We ran SevenNet-l3i5 (machine-learned potential) on SrPbHfTiO6 (space group Pmmm) (remark: doubtful: the cell and its end members may not have kept one structure) and found that its mixing enthalpy with respect to P4/mmm Sr2HfTiO6 and P4/mmm Pb2HfTiO6 is -1.145 meV atom⁻¹. When neutral V_O (site 3 of 3) in Co5NaO3F5 (space group No. 8) (pure-element reservoirs, 28-atom supercell) is calculated with r²SCAN (remark: not the ground state; doubtful: it includes the strain energy of another functional's geometry), the E_form is 4.24 eV. When the (10-10) surface plane of hexagonal iron germanide (d_slab = 14.3 Å) is calculated with SevenNet-0 (machine-learned potential), the γ_surf is 1.35 J/m². We ran PBE+D3(BJ) on Si substituting for Ga (site 7 of 8) in Ga8Se5S3 (space group P3m1) (1 in 24) and found that its cell length a is 3.712 Å, its cell length c is 31.34 Å, its ⟨dNN⟩ (dopant site, 4-fold coordination) is 2.386 Å and its volume change per atom is -0.700 %. We ran LDA on an ultrathin sheet of ordered SiAs0.5P0.5 and found that its enthalpy of formation is -0.06 eV/atom. When Ti2W3 (space group C2/m) is calculated with GGA-PBEsol, the shortest interatomic distance d_min is 2.676 Å. We ran GGA-PBE on Ga5InPAs5 (space group No. 8) and found that its calculated highest occupied to lowest unoccupied eigenvalue gap is 0.090 eV. When the (110) surface of C (space group Fd-3m) (8.8 Å film, hydrogen-capped) is calculated with GGA-PBEsol, the electron affinity is 0.96 eV. When the (10-10) surface plane of α-silver gallium oxide (d_slab = 3.5 Å) is calculated with GGA-PBEsol, the E_vac − EF is 5.86 eV. We ran MACE-MPA-0 (machine-learned potential) on C_N (next to 3 Hf and 3 Nb) in Nb2TaHfN4 (space group No. 156) (sublattice concentration 1/16) and found that its substitution energy E_sub is 1.67 eV. When an ultrathin sheet of Sn3ZnO4 (space group No. 107) (3-layer-thick film) is calculated with PBE+D3(BJ) (remark: doubtful), the electron affinity is 3.58 eV. When VHfS4 (space group No. 12) is calculated with PBE+D3(BJ), the cell length a is 12.69 Å, the b-axis lattice constant is 3.413 Å, the cell length c is 5.926 Å, the crystal density is 5.205 g/cm³, the ⟨dNN⟩ is 2.413 Å and the lattice angle β of the conventional cell is 117.3 °.